DFT results

rev-vdW-DF2 gives the band of the bend of OH bonded to Si (3 modes per cell) at the reacting site before the step O-H* + HfCl4 → O-HfCl3* + HCl on β-phase Si3N4 (0001) surface with areal densities of 6.0 OH/nm² and 6.0 NH/nm² (computational cell 1.5 nm² in area) (remark: not checked against measurements) an infrared intensity per cell for polarization perpendicular to the surface of 76 km/mol.
r2SCAN+rVV10 gives the band of the symmetric C-H stretch of CH3 bonded to C (one mode per cell) at the reacting site after the step O-H* + AlEt3 → O-AlEt2* + C2H6 on hydroxylated monoclinic HfO2(-111), with 2.3 terminal OH and 2.3 bridging OH per nm² (1.3 nm² cell) (remark: not checked against measurements; the product may have lower forms) an infrared intensity per cell for polarization perpendicular to the surface of 11 km/mol.
r2SCAN+rVV10 gives the band of the O-H stretch of OH bonded to Hf (the lower in wavenumber of 2 such; one mode per cell) at the reacting site before the step O-HfCl(OH)2* + H2O → O-Hf(OH)3* + HCl (earlier: HfCl4 binds at O-H and loses Cl as HCl, then H2O replaces the grafted group's Cl with OH, releasing HCl (twice)) on α-cristobalite SiO2(101) surface with 4.9 single silanol groups per nm² (computational cell 1.6 nm² in area) (remark: not checked against measurements) an infrared intensity per cell for polarization perpendicular to the surface of 22 km/mol.
rev-vdW-DF2 gives the band of the rock of SiH2 bonded to two Si (one mode per cell) at the reacting site before the step H* + H* → H2(g) (with one atom from each of two neighbouring top atoms that aren't dimerised (SiH-H and SiH-H); each site atom also has an outer H) on Si(001)-(2×1):H surface (computational cell 2.4 nm² in area) (remark: not checked against measurements; less sure, as it couples to atoms that were held) an infrared intensity per cell for polarization perpendicular to the surface of 0.0 km/mol.
DFT-PBEsol predicts that the band of the wag of SiH2 bonded to two O (mixed with the antisymmetric Si-O stretch of O bonded to Ga and Si; one mode per cell) at the reacting site after the step O-H* + O-SiH2(NHtBu)* → (O)2SiH2* + tBuNH2 (earlier: SiH2(NHtBu)2 binds at O-H and loses NHtBu as tBuNH2) on amorphous InGaZnO4 surface with 6.9 OH groups per nm² (computational cell 1.2 nm² in area) (remark: not checked against measurements; one small patch, and a learned potential made the glass; the product may have lower forms; rough, from few k-points) has an IR intensity per cell summed over both in-plane directions of 310 km/mol.
DFT-PBEsol predicts that the band of the bend of OH bonded to two Zr (the 3rd highest in wavenumber of 4 such; 3 modes per cell) at the reacting site after the step O-H* + MoO2Cl2 → O-MoO2Cl* + HCl on hydroxylated m-ZrO2(001) with 7.5 bridging OH/nm² (computational cell 1.1 nm² in area) (remark: not checked against measurements; the product may have lower forms) has an infrared intensity per cell for polarization perpendicular to the surface of 16 km/mol.
r2SCAN+rVV10 predicts that the band of the rock of CH3 bonded to N (the 3rd highest in wavenumber of 3 such; one mode per cell) at the reacting site after the step SiMe3(NMe2) → SiMe3* + NMe2* on bare Rh(111) (1.0 nm² cell) (remark: not checked against measurements; the product may have lower forms) has an infrared intensity per cell for polarization perpendicular to the surface of 0.0 km/mol.
DFT-PBEsol predicts that the band of the symmetric C-H stretch of CH3 bonded to Si (3 modes per cell) at the reacting site after the step O-H* + SiMe3(NMe2) → O-SiMe3* + HNMe2 on hydroxylated hexagonal La2O3(0001), with 10.0 OH per nm² (1.2 nm² cell) (remark: not checked against measurements; one of several forms of this termination; the product may have lower forms) has an infrared intensity per cell for polarization perpendicular to the surface of 2.1 km/mol.
DFT-PBEsol gives the band of the N-Si stretch of Si bonded to three C and N (mixed with the Ti-N stretch of N bonded to Si and five Ti; motion of the slab's own bonds; one mode per cell) at the reacting site after the step SiMe3Cl → SiMe3* + Cl* on bare TiN(100) (1.2 nm² cell) (remark: not checked against measurements; the product may have lower forms) an infrared intensity per cell for polarization perpendicular to the surface of 19 km/mol.
r2SCAN+rVV10 predicts that the band of the skeletal bend at C bonded to O, two Ru and W (mixed with the W-C stretch of C bonded to O and W; the 2nd highest in wavenumber of 3 such; one mode per cell) at the reacting site after the step W(CO)6 → W(CO)5* + CO* on Ru(0001) with no preadsorbed species (computational cell 1.0 nm² in area) (remark: not checked against measurements; the product may have lower forms) has an infrared intensity per cell for polarization perpendicular to the surface of 0.0 km/mol.
DFT-PBEsol predicts that the band of the Hf-O stretch of O bonded to Hf and Si (mixed with the Si-O stretch of O bonded to Hf and Si; motion of the slab's own bonds; one mode per cell) at the reacting site after the step O-H* + HfCl4 → O-HfCl3* + HCl on Si0.5Ge0.5(100) with OH on the Si atom and H on the Ge atom of every dimer, alternating sides along the row (computational cell 1.2 nm² in area) (remark: not checked against measurements; one random arrangement of the alloy; the product may have lower forms; rough, from few k-points) has an IR intensity per cell summed over both in-plane directions of 1.9 km/mol.
r2SCAN+rVV10 gives the band of the bend of CH bonded to two C and Pt (mixed with the bend of CH bonded to two C and Ir; the 3rd highest in wavenumber of 4 such; 2 modes per cell) at the reacting site after the step Pt(MeCp)Me3 → Pt(MeCp)Me2* + Me* on Ir(111) with no preadsorbed species (computational cell 1.0 nm² in area) (remark: not checked against measurements; other bonds also changed, which the equation doesn't show; the product may have lower forms) an infrared intensity per cell for polarization perpendicular to the surface of 2.8 km/mol.
DFT-PBEsol gives the band of the Al-Cl stretch of Cl bonded to Al (one mode per cell) at the reacting site before the step MoCl4* → MoCl3* + Cl* (earlier: MoCl5 dissociates at its bond to Cl) on Al(111) with no preadsorbed species (computational cell 1.1 nm² in area) (remark: not checked against measurements) an infrared intensity per cell for polarization perpendicular to the surface of 10 km/mol.
DFT-PBEsol gives the band of the rock of CH3 bonded to O (2 modes per cell) at the reacting site before the step OMe* + H* → MeOH (earlier: MeOH dissociates at a bond to H) on bare Mo(110) (1.1 nm² cell) (remark: not checked against measurements) an infrared intensity per cell for polarization perpendicular to the surface of 0.2 km/mol.
r2SCAN+rVV10 gives the band of the symmetric Si-Cl stretch of Cl bonded to Si (mixed with the motion of the slab's own bonds; one mode per cell) at the reacting site after the step O-H* + SiCl4 → O-SiCl3* + HCl on hydroxylated α-Al2O3(0001), with 15.3 bridging OH per nm² (1.4 nm² cell) (remark: not checked against measurements; the product may have lower forms; less sure, as it couples to atoms that were held) an infrared intensity per cell for polarization perpendicular to the surface of 31 km/mol.